DFT results

- TiTa<sub>2</sub>NbC<sub>4</sub> (space group I-4m2, #119): mBEEF density of states N(E) averaged over approximately E<sub>F</sub> ± 0.2 eV 0.312 states/eV per atom
- tetragonal LaVO<sub>4</sub> (space group I4<sub>1</sub>/amd, #141), point defect Ca<sub>La</sub>, 1 in 6: DFT-r2SCAN unit-cell edge length a 7.433 Å, c 6.537 Å, average distance from the dopant site to its 8 nearest neighbors 2.496 Å, atomic volume change ΔΩ/Ω<sub>0</sub> -1.010 %
- Hf<sub>3</sub>Zr<sub>4</sub>CN<sub>6</sub> (space group P1, #1): HSE12s+SOC density of states N(E) averaged over approximately E<sub>F</sub> ± 0.4 eV 0.254 states/eV per atom
- KTl<sub>2</sub>Br<sub>3</sub>(010) slab (space group Immm, #71), 6.5 Å film: DFT-r2SCAN computed bandgap 3.78 eV
- MgCu<sub>5</sub> (space group F-43m, #216), point defect V<sub>Cu</sub><sup>0</sup> (6-fold site), 48-atom cell, Cu-rich: DFT (LDA) (remark: doubtful: it includes the strain energy of another functional's geometry) formation energy 1.08 eV
- BaAuAl<sub>2</sub>Ge(100) slab (space group I4mm, #107), 13.3 Å film: DFT-r2SCAN workfunction 3.44 eV
- Mg<sub>2</sub>RuIn(0001) slab (space group P6<sub>3</sub>/mmc, #194), 16.7 Å film: DFT (LDA) (remark: doubtful: it includes the strain energy of another functional's geometry) surface energy γ 1.08 J/m2
- YbNi<sub>2</sub>P<sub>2</sub> (space group I4/mmm, #139): MACE-MPA-0 (machine-learned potential) volume per atom 14.0 Å3/atom
- RbCrI<sub>3</sub> (space group C2/m, #12): DFT-r2SCAN unit-cell edge length a 13.82 Å, b lattice parameter 8.066 Å, c 7.159 Å, density 4.343 g/cm^3, avg. NN distance r<sub>NN</sub> 2.957 Å, cell angle beta (conventional cell) 96.68 °
- YPt<sub>2</sub>Sn (space group P6<sub>3</sub>/mmc, #194): r2SCAN+rVV10+SOC density of states N(E) averaged over approximately E<sub>F</sub> ± 0.2 eV 0.415 states/eV per atom
- Pd<sub>4</sub>AuCu, (110) film, about 12 Å thick, with Li for the outermost Au: AM05 density of states N(E) averaged over approximately E<sub>F</sub> ± 0.2 eV 1.253 states/eV per atom
- RhNi<sub>4</sub>Al<sub>5</sub>(110) slab (space group P4/mmm, #123), 4.1 Å film: DFT-HSE06 computed bandgap 0.00 eV
- Ti3Te (space group Pm-3n), neutral Ti-on-Te antisite, 32-atom cell: DFT-PBEsol density of states N(E) averaged over approximately E<sub>F</sub> ± 0.4 eV 1.402 states/eV per atom
- Ti3Co2Al (space group P4/mmm): DFT-PBEsol unit-cell edge length a 2.820 Å, c 10.38 Å, density 5.803 g/cm^3, avg. NN distance r<sub>NN</sub> 2.573 Å, shortest nearest-neighbor distance 2.481 Å
- VRh<sub>5</sub>(010) slab (space group Cmmm, #65), 16.9 Å film: DFT-PBEsol workfunction 4.84 eV
- Y<sub>2</sub>N (space group R-3m, #166): DFT-r2SCAN density of states N(E) averaged over approximately E<sub>F</sub> ± 0.2 eV 0.646 states/eV per atom, mean carrier speed at the Fermi energy 3.484 10⁵ m/s